crystal	space group	theory	result
DyCo3B2	P6/mmm	r2SCAN meta-GGA	unscreened plasma energy of free electrons 3.03 eV; lowest plasmon 13.83 eV; plasmonic quality −ε1/ε2 at 633 nm 0.03; sunlight absorbed by an opaque piece 44 %; daylight through a 10 nm film 24 %; mean interband ε2 from 800 to 2500 nm 34
HfVPt6	P4/mmm	r2SCAN meta-GGA	states at Fermi level with spin-orbit coupling 0.48 per eV per atom; cohesive energy with spin-orbit coupling 5.99 eV/atom
Cs5RbZnCoO5	Cm	r²SCAN+U+rVV10 shifted to the HSE06 gap	computed onset above band gap 0.45 eV; onset of direct absorption at 10 per μm 3.65 eV; direct absorption at 589 nm 0.00 per μm; efficiency of an ideal solar cell 0.5 μm thick by direct absorption 5.5 %
MgAu2Zn4	P42/mnm	r2SCAN meta-GGA	states at the Fermi level per eV per atom of its element (Au 5d) 0.036; states at the Fermi level per eV per atom of its element (Zn 3d) 0.005